monoclinic Zn₄S₃Se [Cm] / r2SCAN / strong-absorption onset (α = 10 μm⁻¹): 3.846 eV / R(589 nm): 19.39 % / refractive index at 589 nm: 2.573 / optical extinction coefficient at a wavelength of 589 nm: 0.004 / refractive index at 193 nm: 2.988 / optical extinction coefficient at a wavelength of 193 nm: 2.457
tetragonal Cs₃KTe₂Cl₈I₄ [P4̄m2] / TASK / strong-absorption onset (α = 10 μm⁻¹): 2.713 eV / R(589 nm): 14.95 % / refractive index at 589 nm: 2.260 / optical extinction coefficient at a wavelength of 589 nm: 0.000 / refractive index at 193 nm: 1.789 / optical extinction coefficient at a wavelength of 193 nm: 1.329